First-principles data

compound & symmetry & method & ionization potential [eV] \\
\hline
Ge4O12SrY2 (110) & P4/nbm & r²SCAN & 5.94 \\